Calculations on H in place of one Sc atom in the top plane of the Sc-terminated ScSi(010) surface (axes c < a < b, H sits at the side of the vacancy, whose formation is included) with r2SCAN+rVV10 on rescaled rev-vdW-DF2 geometries (remark: the same calculation in rev-vdW-DF2 missed its lab check on pure metals) yield a substitution energy E_sub, H on Sc site, μ_H = ½ μ(H₂, gas), μ_Sc = μ(bulk Sc) of 2.07 eV and an impurity segregation energy, E(this site) − E(same site type 4.8 Å deep) of -1.14 eV.
Calculations on an O atom (bonded to 1 In, 1 Ga and 2 Zn; 3.88 Å from the defect) at an O vacancy (charge +2; the missing O was bonded to 2 Ga and 1 Zn; nearest metals Ga at 1.8 Å, Zn at 1.9 Å, Ga at 2.7 Å, In at 3.1 Å and Zn at 3.1 Å) in a-In–Ga–Zn–O with cation ratio In:Ga:Zn = 1:3:6 with r2SCAN (remark: not checked against measurements; a learned potential made the glass; without the cell's charged background, about 0.2 eV higher per unit of positive charge; with the core hole its sign may differ) yield an initial-state O 1s core-level binding energy shift relative to the O average in the defect-free film of 0.07 eV and an initial-state ΔBE(O 1s) vs. the same atom without the defect of -0.09 eV.
Calculations on the Si(NHSiH₃)(NH₂)₂-NH₂ cluster (model of silicon nitride) at the second transition state of aqueous Si-N cleavage by HF₂⁻ with NH₄⁺ (3 further explicit waters, etchant at 1 mol/L, its parts already together, associative path; at this point: Si-N breaks) with B3LYP-D4/C-PCM yield a silicon–nitrogen separation along the bond to the leaving group of 2.699 Å and an absolute value of the imaginary frequency of 81 cm⁻¹.
Calculations on the reaction SiCl2* → SiCl* + Cl* (decomposition of an adsorbed fragment; the group's Cl moves to a surface Ge atom that is two bonds from its site) bridging the two atoms of one dimer (Ge and Ge) on otherwise unpassivated Ge(001)-(2×1) (2.56 nm² cell) with HSE06-D3(BJ)//r2SCAN+rVV10 (remark: not checked against measurements) yield a reaction energy ΔE of 0.35 eV.
Calculations on cleavage through a sheet of Bi on Rh sites in the (111) plane of Rh (space group Fm-3m) (4.0 Bi per nm² or 1 per 4 primitive cells of the plane, neutral cell, cut between atomic planes 2.19 Å apart) with r2SCAN yield a decohesion energy without relaxation at a separation of 0.25 Å beyond the equilibrium interplanar spacing of 0.332 J/m², a decohesion energy without relaxation at a separation of 0.45 Å beyond the equilibrium interplanar spacing of 0.822 J/m², a decohesion energy without relaxation at a separation of 0.65 Å beyond the equilibrium interplanar spacing of 1.323 J/m², a decohesion energy without relaxation at a separation of 0.9 Å beyond the equilibrium interplanar spacing of 1.875 J/m², a decohesion energy without relaxation at a separation of 1.4 Å beyond the equilibrium interplanar spacing of 2.639 J/m² and a decohesion energy without relaxation at a separation of 2.2 Å beyond the equilibrium interplanar spacing of 3.188 J/m².
With PBEsol, we obtain for antipolar orthorhombic (Pbca) HfO2 with Ca on 6.25% of the cation sites and compensating vacancies on 3.12% of the O sites (clamped to the polar phase's (001) plane at -2% biaxial strain, in its own lowest orientation, one quasi-random Hf30Ca2O62 cell) (remark: not checked against measurements) a ΔE relative to the polar Pca2_1 film of -47.6 meV per formula unit.
With r2SCAN, we obtain for a Zn atom (bonded to 4 O; 2.25 Å from the defect) at interstitial H (charge +1; as a hydroxyl; nearest metals Zn at 2.2 Å, Zn at 2.3 Å, Zn at 2.4 Å, Zn at 2.5 Å and Zn at 2.6 Å) in amorphous In-Zn oxide (In:Zn = 1:5) (remark: not checked against measurements; a learned potential made the glass; without the cell's charged background, about 0.2 eV higher per unit of positive charge; with the core hole its sign may differ) an initial-state Zn 1s core-level binding energy shift relative to the Zn average in the defect-free film of 0.37 eV and an initial-state ΔBE(Zn 1s) vs. the same atom without the defect of 0.29 eV.
Calculations on the tellurium–hydrogen complex (Te_As–Hᵢ) in zinc-blende aluminium arsenide (charge 0) with r2SCAN (remark: such values missed their lab check, which had only other elements; one k-point can split like atoms by about 0.3 eV) yield an initial-state Al 2p BE shift vs. pristine bulk (one atom, 0.7 Å from defect center) of -0.38 eV, an initial-state chemical shift of the Al 2p binding energy with respect to the defect-free host, averaged over 3 atoms located 3.9 Å from the center of the defect of -0.09 eV and an initial-state chemical shift of the Al 2p binding energy with respect to the defect-free host, averaged over 3 atoms located 4.2 Å from the center of the defect of 0.23 eV.
Calculations on the titanium–hydrogen complex (Ti_Ga–Hᵢ) in beta-gallia (charge +1, spin 1/2, on the Ga site with 6 O at a mean 2.00 Å, about C1 symmetry) with PBEsol on HSE06 geometries yield a combined contribution of all gallium atoms to the net spin magnetisation of 0.09 electrons, a combined contribution of all hydrogen atoms to the net spin magnetisation of 0.00 electrons, a combined contribution of all oxygen atoms to the net spin magnetisation of 0.14 electrons and a combined contribution of all titanium atoms to the net spin magnetisation of 0.77 electrons.
Calculations on CH₂OH adsorbed on the (101̄5) surface of ruthenium precovered with 0.6 p-cymene per nm² (1.69 nm² cell, cymene: p-cymene) with rev-vdW-DF2 (remark: the search may have missed a lower arrangement of the layer) yield a shortest C–Ru bond length between adsorbate and surface of 2.10 Å, a shortest O–Ru bond length between adsorbate and surface of 2.22 Å, an internal C-H bond length of the adsorbate of 1.10 Å, an internal C-O bond length of the adsorbate of 1.47 Å and an internal O-H bond length of the adsorbate of 0.99 Å.
Calculations on a palladium dopant on a silicon site in zinc-blende Si₀.₅Ge₀.₅ (an ordered alloy, charge -1, spin 1/2, about C1 symmetry) with PBEsol on HSE06 geometries (remark: not the lowest state that a search found; the ground state is unsure; sensitive to the k-mesh) yield a combined contribution of all germanium atoms to the net spin magnetisation of 0.41 electrons, a combined contribution of all palladium atoms to the net spin magnetisation of 0.11 electrons and a combined contribution of all silicon atoms to the net spin magnetisation of 0.48 electrons.
Calculations on a surface Hf atom (bonded to 6 O, and to N of the adsorbate; 1.1 Å below the adsorbate-free surface's top heavy atom) beside reacted SiMe3(NHSiMe3) (split into C3H10NSi (on Hf) and C3H9Si (on O)) on bare monoclinic HfO2(001) (coverage 0.95 per nm²) with r2SCAN ΔSCF on r2SCAN+rVV10 geometries (remark: its lab check passed, but had no case like this; the surface is metastable, as it has a lower form; its calibration, in a metal, may not carry over; other products may be lower; less sure for a transition metal in a compound) yield a BE(Hf 4f7/2) relative to E_vac of the surface prior to adsorption (single-line experimental calibration) of 21.91 eV.
Calculations on the gas-phase reaction Hf(CH3O)(MeCp)2(CH3) + SiH(NH2)3 → HfH(MeCp)2(CH3) + Si(NH2)3(OCH3) (second reactant: a molecular model of a hydride on nitride; surface modeled: silicon nitride) with r2SCAN-D4//ωB97X-D3(BJ) (remark: not checked against measurements) yield a ΔrH(298 K) of 33.5 kJ/mol.
With LAK on r2SCAN geometries, we obtain for an O atom (bonded to 3 In and 1 Zn; 3.51 Å from the defect) at interstitial H (charge -1; as H on metal; nearest metals Ga at 1.8 Å, In at 1.9 Å, Zn at 3.0 Å, In at 3.4 Å and In at 3.4 Å) in a-In–Ga–Zn–O with cation ratio In:Ga:Zn = 3:1:1 (remark: such values missed their lab check; a learned potential made the glass; usually not the lowest form at this charge) a ¹⁷O C_Q of 1.98 MHz.
With HSE06, we obtain for Cd on Ge's site in rutile GeO2 (space group P42/mnm) (net spin 2 μB at charge 0 and 1 μB at charge -1) (remark: such values missed their lab check) a FWHM at 0 K of the luminescence from electron capture by a centre of charge 0 of 0.56 eV.
Calculations on Al on Zn's site next to N on Te's site in ZnTe (space group F-43m) (charge 0, C3v symmetry, local vibrational mode: the 3rd highest of 4 found about its light atoms) with r2SCAN (remark: further local modes may be missing) yield a fraction of the mode's kinetic energy localized on the defect's Al atom of 0.59, a fraction of the mode's kinetic energy localized on the defect's N atom of 0.17, a largest single-atom fractional contribution to the mode kinetic energy among the 3 Zn neighbors 2.05 Å away from the N of the defect of 0.07, a squared amplitude of the normalized mass-weighted eigenvector on a Zn atom 2.05 Å from the defect N, 2nd largest of 3 such values of 0.07, a mode KE fraction on one Zn at 2.05 Å from defect N (3rd highest of 3 values) of 0.07 and an angular deviation from ⟨111⟩ of the motion of the aluminum atom in the defect of 0 deg.
With PBEsol, we obtain for wurtzite GaN with Zn on 8.33% of the cation sites and Hf on 8.33% of the cation sites ((0001) film at 0% biaxial strain, one quasi-random Ga40Zn4Hf4N48 cell, lowest unconstrained path found for polarization reversal in 48 formula units) (remark: not checked against measurements) a polarisation switching barrier of 97.1 meV per formula unit.
Calculations on iridium in an interstitial position in α-aluminium oxide (charge 0, spin 1/2, about C1 symmetry, nucleus: O with 4 Al at 1.90 to 2.00 Å and 1 Ir at 2.48 Å, 2.48 Å from the atom with the most spin) with r2SCAN on HSE06 geometries (remark: this charge is never the stable one; the sign means little, as η is near 1) yield a ¹⁷O nuclear quadrupole coupling e²Qq/h of -1.35 MHz.
With r2SCAN+rVV10 on rescaled rev-vdW-DF2 geometries, we obtain for inward diffusion of O at the Co/Si-terminated CoSi2(110) surface (1.2 O atoms/nm², from its most stable site on the surface to that up to 2.15 Å deep) (remark: not checked against measurements; a lower route may have been missed) an overall ΔE‡ (no ZPE correction) of 3.62 eV.
Calculations on Y at the Σ17 (530)[001] STGB in bcc Mo (substituting for Mo 1.9 Å from the boundary plane, one solute atom per 0.87 nm²) with r2SCAN (remark: this method missed its lab check) yield a solute binding energy relative to a substitutional site in bulk Mo, negative if bound of -1.18 eV.
Calculations on polar orthorhombic (Pca21) HfO2 with Al on 6.25% of the cation sites and Ta on 6.25% of the cation sites ((001) film at -2% biaxial strain, one quasi-random Hf28Al2Ta2O64 cell, lowest unconstrained path found for polarization reversal in 32 formula units) with PBEsol (remark: not checked against measurements; the path passes a structure below both polar states) yield a polarisation switching barrier of 34.7 meV per formula unit.
With HSE06, we obtain for the magnesium–magnesium complex (Mg_Ti–Mg_Ti) in rutile titania (charge -1, spin 1/2, about C1 symmetry, nucleus: Mg with 6 O at 1.98 to 2.25 Å, part of the defect, 2.96 Å from the atom with the most spin) (remark: this charge is never the stable one; the isotropic part lacks core polarization) a ²⁵Mg principal hyperfine coupling constant of smallest magnitude of -0.09 MHz, an intermediate-magnitude principal value of the ²⁵Mg hyperfine tensor of -0.17 MHz and a ²⁵Mg principal hyperfine coupling constant of largest magnitude of -1.73 MHz.
With DD-PBE0 on HSE06 geometries, we obtain for the tin–vacancy complex (Sn_Ga–Va_Ga) in zinc-blende gallium(III) arsenide (charge -1, spin 1/2, about C1 symmetry, nucleus: As with 3 Ga at 2.45 to 2.46 Å, with the most spin) (remark: probably depends on the cell's size; sensitive to the k-mesh; the isotropic part lacks core polarization) a ⁷⁵As isotropic hfcc of 305 MHz and a ⁷⁵As anisotropic HFCC (A∥ − A_iso)/2 of 122 MHz.
Calculations on Zr in place of one Ni atom 5.2 Å below the ferromagnetic Ni(100) surface with BEEF-vdW on rescaled rev-vdW-DF2 geometries (remark: the same calculation in rev-vdW-DF2 missed its lab check on pure metals) yield a ΔE for host + Zr(s) → host with Zr replacing one Ni + Ni(s, ferromagnetic) of -0.93 eV.
With rev-vdW-DF2, we obtain for NH2 adsorbed on Ir(211) precovered with 1.6 hfac per nm² (1.82 nm² cell, hfac: hexafluoroacetylacetonate) a Bader charge on the adsorbate (net) of -0.19 e, a ΔWF on adsorption of -0.19 eV and a highest harmonic wavenumber of the adsorbate of 3442 cm⁻¹.
Calculations on the gas-phase dissociative ionization e⁻ + ZrH(iPr)3 → Zr(iPr)3⁺ (rearranged) + H + 2 e⁻ with ωB97M-V//ωB97X-D3(BJ) (remark: not checked against measurements) yield a thermodynamic threshold energy at 0 K of 8.08 eV.
With G0W0@ωB97X-D3(BJ)//ωB97X-D3(BJ), we obtain for gaseous SiH3(Me-amd) (name: (N,N'-dimethylacetamidinato)silane) a binding energy of occupied level 1, counted from the highest, with levels of like energy grouped of 8.5 eV, a binding energy of occupied level 2, counted from the highest, with levels of like energy grouped of 9.4 eV, a binding energy of occupied level 3, counted from the highest, with levels of like energy grouped of 11.3 eV, a binding energy of occupied level 4, counted from the highest, with levels of like energy grouped of 11.8 eV, a binding energy of occupied level 5, counted from the highest, with levels of like energy grouped of 12.7 eV and a binding energy of occupied level 6, counted from the highest, with levels of like energy grouped of 12.7 eV.
With r2SCAN+rVV10 on rev-vdW-DF2 geometries, we obtain for an ordered monolayer of the silanetriol C12H28O3Si (O-H* + R-Si(OH)3 → O-Si(OH)2R* + H2O, R = dodecyl) on hydroxylated monoclinic ZrO₂(1̄11) at a bridging-OH density of 4.5 nm⁻² (4.51 molecules per nm², 2 per cell) (remark: this kind of calculation missed its lab check; such changes were mostly too negative; the silanes aren't cross-linked; includes a rearrangement of the surface) a change in work function after coating, taken as the vacuum-level step with band bending neglected of 0.86 eV.
With RPBE, we obtain for a single Mn adatom at a B step (with a triangular microfacet) of Pd(111) (remark: the same calculation in r2SCAN+rVV10 missed its lab check on barriers; the slab's magnetism may be an artefact) an activation energy for adatom hopping on the upper terrace of 0.108 eV, a diffusion barrier for hopping along the lower step edge of 0.269 eV, a step-edge crossing barrier for a downward hop, referenced to the adatom at the upper edge of 0.580 eV, an EES (hopping), descent saddle relative to terrace saddle of 0.527 eV, an exchange barrier for interlayer transport down the step, measured from the upper-edge site of 0.180 eV and a saddle-point energy for step descent by exchange relative to the terrace-diffusion saddle point of 0.127 eV.
With rev-vdW-DF2, we obtain for SiH₃Cl* on CsCl-structured RuSi(110), Ru/Si-terminated, precovered with 7.2 Cl nm⁻² (0.97 nm² cell) (remark: this method missed its lab check on clean surfaces; the layer rearranges into a higher form than its reference, and a lower one may exist; an adsorbed state may be short-lived; it may split as it lands) an adsorption energy relative to that on the clean surface (positive = destabilized) of 0.80 eV.
Calculations on SiH₃SiH₂SiH₂ on Co/Si-terminated CoSi(100) with 13.7 preadsorbed Si atoms per nm² (1.17 nm² cell) with r2SCAN+rVV10//rev-vdW-DF2 (remark: the same calculation in rev-vdW-DF2 missed its lab check on clean surfaces; an adsorbate has partly split; an adsorbed state may be short-lived; the clean surface was searched harder than the layer; the slab's lower magnetic state isn't used) yield an adsorption energy relative to that on the clean surface (positive = destabilized) of 3.01 eV.
With DD-PBE0 + transition-state theory with r2SCAN prefactors, we obtain for an O vacancy in amorphous In-Sn oxide (In:Sn = 9:1) (mean over sites) (remark: a learned potential made the glass; not checked against measurements; leaves out hops that are too fast for the theory, which lowers the mean) a lg(k/s⁻¹) of lowest-barrier vacancy hopping at 100 °C in charge state +2 of 4.9, a lg(k/s⁻¹) of lowest-barrier vacancy hopping at 250 °C in charge state +2 of 7.3 and a lg(k/s⁻¹) of lowest-barrier vacancy hopping at 400 °C in charge state +2 of 8.6.